DFT (PBEsol) run on SrGaSb(100) surface (Pnma, No. 62), 12.1 Å thick film finished: E_surf = 0.8 J m-2
EAM (force field) run on Fe4Pt3Ni (P4/mmm), (110) surface, 7.5 Å film finished: E_surf = 2.5 J m-2
rev-vdW-DF2 run on BaSbAs (P3m1), (11-20) surface, 9.6 Å film (remark: doubtful: it includes the strain energy of another functional's geometry) finished: E_surf = 0.5 J m-2
r2SCAN+SOC run on Pb3SnS4(010) surface (C2/m, No. 12), 8.3 Å thick film (remark: doubtful: it includes the strain energy of another functional's geometry) finished: E_surf = 0.2 J m-2
HSE06 hybrid DFT run on ZnAlAsSe(11-20) surface (R3m, No. 160), 4.0 Å thick film finished: E_surf = 0.5 J m-2
rigid-ion Morse (force field) run on SrCa5O6 (C2/m), (010) surface, 10.3 Å film finished: E_surf = 1.5 J m-2
DFT (PBEsol) run on Ti3Ni(001) surface (Cmcm, No. 63), 4.1 Å thick film finished: E_surf = 2.0 J m-2
r2SCAN+rVV10 run on CaTiF6 (C2/m), (100) surface, 8.2 Å film finished: E_surf = 0.3 J m-2
HSE06 hybrid DFT run on Ta3In2Se6(10-11) surface (R32, No. 155), 15.1 Å thick film (remark: doubtful: it includes the strain energy of another functional's geometry) finished: E_surf = 0.9 J m-2
r2SCAN+D3(BJ) run on BaTiS4 (C2/c), (001) surface, 5.6 Å film finished: E_surf = 0.3 J m-2
r2SCAN meta-GGA run on Zr4SiC2P (P-6m2), (11-20) surface, 6.7 Å film finished: E_surf = 2.0 J m-2
r2SCAN+SOC run on TaWN(100) surface (P4/nmm, No. 129), 7.7 Å thick film finished: E_surf = 3.7 J m-2
r2SCAN meta-GGA run on In2Ga4As3Sb3 (P31m), (10-10) surface, 6.4 Å film finished: E_surf = 0.5 J m-2
WC run on AgCu4(101) surface (P4/nmm, No. 129), 10.7 Å thick film (remark: doubtful: it includes the strain energy of another functional's geometry) finished: E_surf = 1.6 J m-2
r2SCAN meta-GGA run on Nb2WRuO8(010) surface (Cmmm, No. 65), 6.9 Å thick film finished: E_surf = 1.2 J m-2
HSE06 hybrid DFT run on MnNi3(0001) surface (P6_3/mmc, No. 194), 6.1 Å thick film (remark: doubtful: it includes the strain energy of another functional's geometry) finished: E_surf = 1.6 J m-2
r2SCAN+rVV10 run on hexagonal cadmium telluride(10-10) surface, 7.9 Å thick film (remark: doubtful: it includes the strain energy of another functional's geometry) finished: E_surf = 0.3 J m-2
HSE06 hybrid DFT run on beta-TiCu4(001) surface, 6.4 Å thick film (remark: doubtful: it includes the strain energy of another functional's geometry) finished: E_surf = 1.8 J m-2
MS1 run on titanium (Ti) (R-3m, No. 166), (11-20) surface, 7.2 Å thick film (remark: doubtful: it includes the strain energy of another functional's geometry) finished: E_surf = 2.0 J m-2; vs measured: Ti (phase not stated): mean surface energy = 1.7 J/m² (high temperature, printed temperature unit doubtful)
WC run on Ti2Ni3Si4(110) surface (Cmce, No. 64), 4.7 Å thick film (remark: doubtful: it includes the strain energy of another functional's geometry) finished: E_surf = 2.2 J m-2
PET-OMat-S (machine-learned potential) run on SmRh2Ge2(100) surface (I4/mmm, No. 139), 8.2 Å thick film finished: E_surf = 1.5 J m-2
HSE06 hybrid DFT run on Bi3Te2Se2(110) surface (C2/m, No. 12), 12.5 Å thick film (remark: doubtful: it includes the strain energy of another functional's geometry) finished: E_surf = 0.2 J m-2
SevenNet-0 (machine-learned potential) run on MgHfNiCu(110) surface (F-43m, No. 216), 4.4 Å thick film finished: E_surf = 1.4 J m-2
r2SCAN meta-GGA run on C14 YRu2(10-10) surface, 9.0 Å thick film finished: E_surf = 2.0 J m-2
HSE06 hybrid DFT run on RuCoNi2(11-20) surface (R-3m, No. 166), 5.1 Å thick film (remark: doubtful: it includes the strain energy of another functional's geometry) finished: E_surf = 1.7 J m-2
revTPSS run on thallium aluminum molybdate (TlAlMo2O8) (P-3m1, No. 164), (10-10) surface, 4.8 Å thick film (remark: doubtful: it includes the strain energy of another functional's geometry) finished: E_surf = 1.8 J m-2
r2SCAN+D4 run on CdZn2O3 (I-4m2), (100) surface, 8.3 Å film finished: E_surf = 1.2 J m-2
DFT (PBEsol) run on BaYPt2P2(11-20) surface (P-3m1, No. 164), 10.3 Å thick film finished: E_surf = 1.2 J m-2
DFT (PBEsol) run on HfTiMoNi(110) surface (F-43m, No. 216), 4.4 Å thick film finished: E_surf = 2.2 J m-2
vdW-DF3-opt2 run on HfPt7 (I4/mmm), (100) surface, 9.9 Å film (remark: doubtful: it includes the strain energy of another functional's geometry) finished: E_surf = 2.4 J m-2
optB88-vdW run on IrPt8(100) surface (I4/mmm, No. 139), 8.3 Å thick film finished: E_surf = 2.3 J m-2
r2SCAN meta-GGA run on NiAuSnSb (P3m1), (11-20) surface, 6.2 Å film finished: E_surf = 0.9 J m-2